{"formula": "VSe2", "case": "sheet", "xc": "GGA-PBEsol", "remark": "doubtful", "density of states within about 0.2 eV of the Fermi level [states/eV per atom]": 0.567, "largest spin moment on one atom [μB]": 0.539}
{"formula": "cubic TlSr", "sg": "Pm-3m", "case": "+1.2% biaxial strain in the (001) plane", "xc": "r²SCAN", "density of states within about 0.2 eV of the Fermi level [states/eV per atom]": 0.528, "mean Fermi velocity [10⁵ m/s]": 8.659, "energy relative to the unstrained cell [meV/atom]": 1.837, "mean in-plane stress, positive in tension [GPa]": 0.638}
{"formula": "TaOS", "sg": "Cmmm", "xc": "vdW-DF-C09", "density of states within about 0.2 eV of the Fermi level [states/eV per atom]": 0.487}
{"formula": "tetragonal Sn2Ag3Ni3", "sg": "P4mm", "case": "at 4 GPa", "xc": "GGA-PBEsol", "density of states within about 0.2 eV of the Fermi level [states/eV per atom]": 0.559}
{"formula": "CoCu", "sg": "P-6m2", "xc": "RPBE", "density of states within about 0.2 eV of the Fermi level [states/eV per atom]": 0.926, "mean Fermi velocity [10⁵ m/s]": 3.387, "spin polarisation near the Fermi level [%]": -64.71, "largest spin moment on one atom [μB]": 1.660}
{"formula": "AlZr2C MAX phase", "sg": "P63/mmc", "xc": "BLYP", "density of states within about 0.2 eV of the Fermi level [states/eV per atom]": 0.350}
{"formula": "orthorhombic ZnHf3", "sg": "Pmm2", "case": "on the lattice of Ta3Zn", "xc": "vdW-DF-cx", "density of states within about 0.2 eV of the Fermi level [states/eV per atom]": 0.751}
{"formula": "orthorhombic Ni4Co2FeMn", "sg": "Pmm2", "xc": "GGA-PBE", "density of states within about 0.2 eV of the Fermi level [states/eV per atom]": 0.964, "spin polarisation near the Fermi level [%]": -29.72, "largest spin moment on one atom [μB]": 3.063}
{"formula": "monoclinic CdCoSb2S2", "sg": "Pm", "xc": "GGA-PBEsol", "density of states within about 0.2 eV of the Fermi level [states/eV per atom]": 0.240}
{"formula": "trigonal NbTaC", "sg": "P3m1", "xc": "LDA", "density of states within about 0.2 eV of the Fermi level [states/eV per atom]": 0.327, "mean Fermi velocity [10⁵ m/s]": 3.392}
{"formula": "trigonal AlB3N2P2", "sg": "P3m1", "case": "at 1 GPa", "xc": "MS2", "density of states within about 0.2 eV of the Fermi level [states/eV per atom]": 0.157}
{"formula": "delta′-Ti2N", "sg": "I41/amd", "xc": "GGA-PBEsol", "density of states within about 0.2 eV of the Fermi level [states/eV per atom]": 0.416}
{"formula": "rhombohedral NbMoSi2", "sg": "R-3m", "xc": "revTPSS", "density of states within about 0.2 eV of the Fermi level [states/eV per atom]": 0.879, "mean Fermi velocity [10⁵ m/s]": 3.969}
{"formula": "monoclinic Ni3PtGeSi3", "sg": "Pm", "case": "+3% uniaxial strain along [001], other dimensions held", "xc": "GGA-PBE", "density of states within about 0.2 eV of the Fermi level [states/eV per atom]": 0.370, "energy relative to the unstrained cell [meV/atom]": 7.591, "uniaxial stress, positive in tension [GPa]": 5.712}
{"formula": "SnSSe", "sg": "P63mc", "xc": "LDA", "density of states within about 0.2 eV of the Fermi level [states/eV per atom]": 0.368}
{"formula": "AuCu3-type YTl3", "sg": "Pm-3m", "xc": "LDA", "remark": "doubtful", "density of states within about 0.2 eV of the Fermi level [states/eV per atom]": 0.438}
{"formula": "tetragonal NiCu2", "sg": "I4/mmm", "xc": "GGA-PBE", "remark": "doubtful", "density of states within about 0.2 eV of the Fermi level [states/eV per atom]": 0.677}
{"formula": "Ru5Pt3", "sg": "P-6m2", "case": "+2% biaxial strain in the (0001) plane", "xc": "vdW-DF-C09", "density of states within about 0.2 eV of the Fermi level [states/eV per atom]": 1.177}
{"formula": "Si", "sg": "Pm-3m", "xc": "SCAN", "density of states within about 0.2 eV of the Fermi level [states/eV per atom]": 0.403, "mean Fermi velocity [10⁵ m/s]": 13.66}
{"formula": "monoclinic AlNb4N5", "sg": "C2/m", "case": "-1% biaxial strain in the (100) plane", "xc": "AM05", "density of states within about 0.2 eV of the Fermi level [states/eV per atom]": 0.336}
{"formula": "AuAg2PdIn", "sg": "R3m", "xc": "LDA", "density of states within about 0.2 eV of the Fermi level [states/eV per atom]": 0.321}
{"formula": "rhombohedral SnRu2CaO6", "sg": "R32", "xc": "GGA-PBEsol", "density of states within about 0.2 eV of the Fermi level [states/eV per atom]": 0.742, "spin polarisation near the Fermi level [%]": -19.36, "largest spin moment on one atom [μB]": 0.619}
{"formula": "NbMo", "sg": "Pm-3m", "xc": "GGA-PBEsol", "density of states within about 0.2 eV of the Fermi level [states/eV per atom]": 0.562, "mean Fermi velocity [10⁵ m/s]": 8.646, "shear modulus (Hill average) [GPa]": 89.05, "Young's modulus (Hill average) [GPa]": 236.8, "energy relative to the P2/m structure [meV/atom]": -60.55, "Poisson's ratio (Hill average)": 0.330}
{"formula": "TiVCN", "sg": "P3m1", "xc": "GGA-PBE", "density of states within about 0.2 eV of the Fermi level [states/eV per atom]": 0.749, "mean Fermi velocity [10⁵ m/s]": 2.180, "spin polarisation near the Fermi level [%]": 17.96, "largest spin moment on one atom [μB]": 0.369}
{"formula": "trigonal MoRu", "sg": "P3m1", "xc": "LDA", "density of states within about 0.2 eV of the Fermi level [states/eV per atom]": 0.902}
{"formula": "TiGe2TaO6", "sg": "Fm-3m", "xc": "GGA-PBEsol", "density of states within about 0.2 eV of the Fermi level [states/eV per atom]": 0.430}
{"formula": "rhombohedral W2TiB6", "sg": "R-3m", "xc": "GGA-PBEsol", "density of states within about 0.2 eV of the Fermi level [states/eV per atom]": 0.400, "shear modulus (Hill average) [GPa]": 185.4, "Young's modulus (Hill average) [GPa]": 462.0, "elastic constant C11 [GPa]": 620.3, "elastic constant C12 [GPa]": 139.8, "elastic constant C13 [GPa]": 204.6}
{"formula": "Bi2CuSn", "sg": "C2/m", "case": "at 0.5 GPa", "xc": "GGA-PBE", "density of states within about 0.2 eV of the Fermi level [states/eV per atom]": 0.554, "mean Fermi velocity [10⁵ m/s]": 8.919}
{"formula": "tetragonal FeNiCo2", "sg": "I4/mmm", "xc": "AM05", "density of states within about 0.2 eV of the Fermi level [states/eV per atom]": 1.001, "mean Fermi velocity [10⁵ m/s]": 3.046, "spin polarisation near the Fermi level [%]": -59.80, "largest spin moment on one atom [μB]": 2.449}
{"formula": "CsCl-type AlRh", "case": "at 2.5 GPa", "xc": "LDA", "density of states within about 0.2 eV of the Fermi level [states/eV per atom]": 0.253, "mean Fermi velocity [10⁵ m/s]": 5.936}
{"formula": "tetragonal AuTi3La2Si4", "sg": "P-4m2", "case": "on the lattice of La2Mn3AuSi4", "xc": "r²SCAN", "density of states within about 0.2 eV of the Fermi level [states/eV per atom]": 0.802}
{"formula": "rhombohedral Sn3Si7", "sg": "R3m", "case": "-2% biaxial strain in the (0001) plane", "xc": "GGA-PBE", "remark": "doubtful", "density of states within about 0.2 eV of the Fermi level [states/eV per atom]": 0.075}